Computed values

Formula; Space group; Case; Theory; Average electron effective mass [m_e]
InAlO3; R32; +1.5% uniaxial strain along [1-100]; PBEsol; 0.26